First-principles data

A neutral Ni-site vacancy (next to 4 Co, 4 Fe and 4 Pt) in Fe3CoPt2Ni2 in Pmmm, No. 47 (32-atom cell) was studied in DFT (r2SCAN), where its avg. 1NN radial relaxation around the defect (+ outward, − inward) equals -0.013 Å and its maximum change in position of a host atom equals 0.036 Å. A neutral Mg-site vacancy in MgZn2O3 in P-3m1, No. 164 (24-atom cell) was studied in DFT (r2SCAN), where its avg. 1NN radial relaxation around the defect (+ outward, − inward) equals 0.149 Å and its maximum change in position of a host atom equals 0.151 Å.